DFT results

Ga₆Al₂NAs₇ (space group P3m1)
functional: GFN1-xTB (tight binding)
Voigt–Reuss–Hill shear modulus: 27.51 GPa
aggregate Young's modulus Y (VRH): 71.90 GPa
elastic stiffness constant C11: 101.0 GPa
elastic stiffness constant C12: 50.13 GPa
elastic stiffness constant C13: 32.83 GPa
elastic stiffness constant C33: 124.5 GPa

MgCd₂ZnO₄ (space group Pm)
functional: MACE-MPA-0 (machine-learned potential)
Voigt–Reuss–Hill shear modulus: 27.99 GPa
aggregate Young's modulus Y (VRH): 76.59 GPa
ν (Hill average): 0.368
longitudinal wave velocity of the polycrystalline aggregate: 4.952 km/s
isotropic aggregate VS: 2.264 km/s
Debye temperature (elastic): 312.3 K